Simulation summary

| Formula | System | Theory | Remark | Result |
|---|---|---|---|---|
| surface reaction WCl$_6$(a) → WCl$_5$(a) + Cl(a) on the Si termination of tetragonal WSi$_2$(112) in the presence of 6.4 preadsorbed Cl atoms per nm² | supercell area of 1.24 nm² | RPBE//rev-vdW-DF2 | the surface itself rearranges; it may split as it lands; a ligand has nearly left the adsorbed molecule; the layer has a lower arrangement that the search missed; the barrier may be too high, as the path starts above the reactants' lowest state; the layer rearranges into a higher form than its reference, and a lower one may exist; may include a further rebuilding of the surface; the reactant is unbound in this method, so this means little | activation energy from the adsorbed reactant 0.87 eV |
| the reaction SiH3CH3* → SiH2CH3* + H* on Co/Si-terminated CoSi(100) precovered with 8.5 Cl per nm² | 1.17 nm² cell | r2SCAN+rVV10//rev-vdW-DF2 | the same calculation in rev-vdW-DF2 missed its lab check on clean surfaces' barriers; the surface itself rearranges; the energy of spin polarization is rev-vdW-DF2's; the slab's lower magnetic state isn't used | activation energy from the adsorbed reactant 0.89 eV; transition-state energy relative to the gas-phase reactant 0.61 eV |
| reaction Co(acac)3* → Co(CH3C(O)CHC(CH2)O)(acac)2* + H* on Si-terminated CoSi2(111) precovered with 16.1 Si per nm² | 1.49 nm² cell, acac: acetylacetonate | rev-vdW-DF2 | this method missed its lab check on clean surfaces' barriers | activation energy from the adsorbed reactant 2.00 eV; transition-state energy relative to the gas-phase reactant 0.33 eV |
| reaction IrCl* → Ir* + Cl* on Al/Ir-terminated IrAl(110) precovered with 6.8 Al(CH3) per nm² | supercell area of 1.02 nm² | optB88-vdW//rev-vdW-DF2 | the same calculation in rev-vdW-DF2 missed its lab check on clean surfaces' barriers; only an estimate, as no saddle converged | activation energy from the adsorbed reactant 1.91 eV; TS energy shift, covered minus clean surface, gas-referenced -0.65 eV |
| reaction MoO2(acac)2* → MoO2(acac)* + acac* on Mo(110) precovered with 1.1 acac per nm² | 1.75 nm² cell, acac: acetylacetonate | rev-vdW-DF2 | this method missed its lab check on clean surfaces' barriers; the program warned about an electronic state; the barrier may be far too high, as the path may not begin at the reactant's lowest pose; the search may have missed a lower arrangement of the layer | activation energy from the adsorbed reactant 0.56 eV |
| reaction Ru(EtCp)2* → Ru(EtCp)* + (EtCp)* on Al-terminated RuAl(100) precovered with 14.9 Al per nm² | supercell area of 1.61 nm² | r2SCAN+rVV10//rev-vdW-DF2 | the same calculation in rev-vdW-DF2 missed its lab check on clean surfaces' barriers; the barrier may be too high, as the path starts above the reactants' lowest state; the layer is metastable; the path may rise further; only an estimate, as no saddle converged | activation energy from the adsorbed reactant 2.61 eV; transition-state energy relative to the gas-phase reactant 1.66 eV |
| dissociation of adsorbed Rh(CF$_3$C(O)CC(CF$_3$)O) into Rh* and CF$_3$C(O)CC(CF$_3$)O* on Rh(100) | - | r2SCAN+rVV10//rev-vdW-DF2 | the same calculation in rev-vdW-DF2 missed its lab check; a bond is so stretched that an adsorbate may be little more than its pieces; a ligand is bound by another atom than usual | activation energy from the adsorbed reactant 0.80 eV |
| the reaction AlH3(N(CH3)3)* → AlH2(N(CH3)3)* + H* on Al-terminated Al3Ti(110) precovered with 7.1 Br per nm² | 1.4 nm² cell | optB88-vdW//rev-vdW-DF2 | the same calculation in rev-vdW-DF2 missed its lab check on clean surfaces' barriers; the surface itself rearranges; an adsorbed state may be short-lived; the layer has a lower arrangement that the search missed; the layer rearranges into a higher form than its reference, and a lower one may exist; the search may have missed a lower arrangement of the layer; may include a further rebuilding of the surface | activation energy from the adsorbed reactant 0.68 eV |